{"formula": "GeRu2SiZr", "sg": "I4mm", "xc": "MACE-MPA-0 (machine-learned potential)", "aggregate shear-wave velocity VS [km/s]": 2.458, "elastic-constant Debye temperature TD [K]": 323.7}
{"formula": "Cu3MoPt6W2", "sg": "Cmmm", "xc": "EAM (force field)", "aggregate shear-wave velocity VS [km/s]": 1.637, "elastic-constant Debye temperature TD [K]": 225.3}
{"formula": "Li6AgPdGa4Al6", "sg": "P-62m", "xc": "hybrid DFT (HSE06)", "aggregate shear-wave velocity VS [km/s]": 2.899, "elastic-constant Debye temperature TD [K]": 383.1}
{"formula": "Cd4HgS2Te2Se", "sg": "Cm", "xc": "Stillinger-Weber (force field)", "aggregate shear-wave velocity VS [km/s]": 2.062, "elastic-constant Debye temperature TD [K]": 223.2}
{"formula": "As5P2SbZn4", "sg": "Cm", "xc": "PET-OMAD-S (machine-learned potential)", "aggregate shear-wave velocity VS [km/s]": 2.335, "elastic-constant Debye temperature TD [K]": 276.5}
{"formula": "CsH6KPd", "sg": "F-43m", "xc": "DFT-PBEsol", "aggregate shear-wave velocity VS [km/s]": 1.349, "elastic-constant Debye temperature TD [K]": 173.9}
{"formula": "Ge3O8Pb", "sg": "P2", "xc": "MACE-MPA-0 (machine-learned potential)", "aggregate shear-wave velocity VS [km/s]": 3.416, "elastic-constant Debye temperature TD [K]": 516.1}
{"formula": "Nb2Co3Ir3", "sg": "Fmmm", "xc": "PET-OMat-S (machine-learned potential)", "aggregate shear-wave velocity VS [km/s]": 3.318, "elastic-constant Debye temperature TD [K]": 457.4}
{"formula": "Cl6LiMn2Na", "sg": "R3", "xc": "SevenNet-0 (machine-learned potential)", "aggregate shear-wave velocity VS [km/s]": 1.907, "elastic-constant Debye temperature TD [K]": 224.5}
{"formula": "NiPtRh6", "sg": "Cmmm", "xc": "PET-OMat-S (machine-learned potential)", "aggregate shear-wave velocity VS [km/s]": 3.131, "elastic-constant Debye temperature TD [K]": 431.6}
{"formula": "Cd3Hg4S6Te4Zn3", "sg": "Cm", "xc": "SevenNet-0 (machine-learned potential)", "aggregate shear-wave velocity VS [km/s]": 1.341, "elastic-constant Debye temperature TD [K]": 148.1}
{"formula": "Sr2CuAgZn", "sg": "Cm", "xc": "hybrid DFT (HSE06)", "aggregate shear-wave velocity VS [km/s]": 1.690, "elastic-constant Debye temperature TD [K]": 187.1}
{"formula": "Cl8KNa2Pb2", "sg": "P-1", "xc": "PET-MAD-S 1.6 (machine-learned potential)", "aggregate shear-wave velocity VS [km/s]": 1.343, "elastic-constant Debye temperature TD [K]": 141.8}
{"formula": "Ir4RuSc6", "sg": "Immm", "xc": "DFT (r2SCAN)", "aggregate shear-wave velocity VS [km/s]": 2.548, "elastic-constant Debye temperature TD [K]": 325.0}
{"formula": "Cu3NiRu2W2", "sg": "Fmmm", "xc": "MACE-MPA-0 (machine-learned potential)", "aggregate shear-wave velocity VS [km/s]": 2.581, "elastic-constant Debye temperature TD [K]": 364.8}
{"formula": "GeMg4Se8Si", "sg": "F-43m", "xc": "PET-MAD-S 1.6 (machine-learned potential)", "aggregate shear-wave velocity VS [km/s]": 2.777, "elastic-constant Debye temperature TD [K]": 325.5}
{"formula": "AlIn3N4O4Zn4", "sg": "P1", "xc": "MACE-MPA-0 (machine-learned potential)", "aggregate shear-wave velocity VS [km/s]": 2.806, "elastic-constant Debye temperature TD [K]": 392.9}
{"formula": "BrCl5K2S", "sg": "I4mm", "xc": "PET-MAD-S 1.6+D3(BJ) (machine-learned potential)", "aggregate shear-wave velocity VS [km/s]": 2.129, "elastic-constant Debye temperature TD [K]": 238.8}
{"formula": "Sc10CoNi", "sg": "P-1", "xc": "SevenNet-0 (machine-learned potential)", "aggregate shear-wave velocity VS [km/s]": 1.935, "elastic-constant Debye temperature TD [K]": 233.9}
{"formula": "GePb3Sc2", "sg": "Pm", "xc": "DFT-PBEsol", "aggregate shear-wave velocity VS [km/s]": 1.859, "elastic-constant Debye temperature TD [K]": 216.1}
{"formula": "Ca3HfO8Sr3", "sg": "C2/m", "xc": "DFT-PBEsol", "aggregate shear-wave velocity VS [km/s]": 3.616, "elastic-constant Debye temperature TD [K]": 476.6}
{"formula": "Al5CoPd4", "sg": "P4/mmm", "xc": "DFT (r2SCAN)", "aggregate shear-wave velocity VS [km/s]": 3.068, "elastic-constant Debye temperature TD [K]": 427.6}
{"formula": "Hf5O2Zn2Zr", "sg": "Amm2", "xc": "DFT (r2SCAN)", "aggregate shear-wave velocity VS [km/s]": 2.775, "elastic-constant Debye temperature TD [K]": 362.3}
{"formula": "Cd4As3P5", "sg": "P1", "xc": "SevenNet-l3i5 (machine-learned potential)", "aggregate shear-wave velocity VS [km/s]": 1.789, "elastic-constant Debye temperature TD [K]": 202.6}
{"formula": "Bi2Ir2STe", "sg": "P21", "xc": "PET-OMAD-S (machine-learned potential)", "aggregate shear-wave velocity VS [km/s]": 2.360, "elastic-constant Debye temperature TD [K]": 281.7}
{"formula": "Cr2LaP2", "sg": "I4/mmm", "xc": "DFT-PBEsol", "aggregate shear-wave velocity VS [km/s]": 2.753, "elastic-constant Debye temperature TD [K]": 362.1}
{"formula": "Co3MoPt4W", "sg": "Cm", "xc": "PET-OMat-S (machine-learned potential)", "aggregate shear-wave velocity VS [km/s]": 2.561, "elastic-constant Debye temperature TD [K]": 353.9}
{"formula": "AsP5Sb2Sn4Zn4", "sg": "P1", "xc": "SevenNet-0 (machine-learned potential)", "aggregate shear-wave velocity VS [km/s]": 1.900, "elastic-constant Debye temperature TD [K]": 216.0}
{"formula": "MnTiV2", "sg": "Immm", "xc": "DFT (r2SCAN)", "aggregate shear-wave velocity VS [km/s]": 2.692, "elastic-constant Debye temperature TD [K]": 383.4}
{"formula": "S2Se2TeZn5", "sg": "P1", "xc": "Stillinger-Weber (force field)", "aggregate shear-wave velocity VS [km/s]": 2.633, "elastic-constant Debye temperature TD [K]": 309.1}
{"formula": "Ni3PtTa8", "sg": "P422", "xc": "DFT (r2SCAN)", "aggregate shear-wave velocity VS [km/s]": 2.563, "elastic-constant Debye temperature TD [K]": 338.7}
{"formula": "HgSe2Tl2", "sg": "Pbam", "xc": "DFT-PBEsol", "aggregate shear-wave velocity VS [km/s]": 0.878, "elastic-constant Debye temperature TD [K]": 95.45}